With GGA-PBE, we obtain for AsBCr₂Nd in Cmcm a ΔEf of -0.3 eV per atom.
Calculations on AuIn₃Ni₂ in Cmmm with GGA-PBEsol yield a ΔEf of -0.2 eV per atom.
With RPBE, we obtain for Hf₄Se₅Te₃ in Cm (Cm ordered phase, 46% dissimilar pairs) (remark: doubtful: it includes the strain energy of another functional's geometry) a ΔEf of -1.1 eV per atom.
With GGA-PBE, we obtain for a two-dimensional (2D) nanosheet of SSeSn a ΔEf of -0.3 eV per atom.
With PET-OMAD-S (machine-learned potential), we obtain for Si₂TaTi in Cmmm a ΔEf of -0.4 eV per atom.
With RPBE, we obtain for Ba3Ti2SnO9 in Cmm2 a ΔEf of -2.7 eV per atom.
With GGA-PBE, we obtain for Ba2ZrTiO6 in P4/mmm a ΔEf of -3.2 eV per atom.
Calculations on In3GaP2As2 in P-4m2 with PET-OMAD-S (machine-learned potential) yield a ΔEf of -0.2 eV per atom.
With GGA-PBE, we obtain for AlCo₄Mn₂₄ in I4̄3m a ΔEf of 0.0 eV per atom.
With GGA-PBEsol, we obtain for CSiTaW in R3m (remark: doubtful: it includes the strain energy of another functional's geometry) a ΔEf of -0.2 eV per atom.
Calculations on Cr₂N₅Ti₂Zr in R3m with GGA-PBEsol (remark: doubtful: it includes the strain energy of another functional's geometry) yield a ΔEf of -1.6 eV per atom.
With GGA-PBE, we obtain for CuCrS2 in P-3m1 a ΔEf of -0.5 eV per atom.